PBEsol + non-self-consistent spin-orbit coupling on rescaled r2SCAN geometries gives a free-standing 0.8 nm diameter [110] nanowire of W (Im-3m) (14 atoms per repeat, 300 K, current along the wire) (remark: not checked against measurements; functionals differ widely on its moments; the k-mesh may miscount a channel) a ballistic conductance of 3.86 G₀, a ballistic conductance per cross-sectional area of 0.606 ×10¹⁵ S/m², a ratio to the bulk's ballistic conductance per area of 0.736 and a ratio to the bulk's conductivity (at the same constant relaxation time) of 0.174. scalar-relativistic Hartree-Fock predicts that an isolated pair of neutral C and Y atoms (lowest electronic state found, relative to the separate atoms) (remark: not checked against measurements) has an interaction energy (1.5 Å apart) of 2.625 eV and an interaction energy (1.6 Å apart) of 1.194 eV.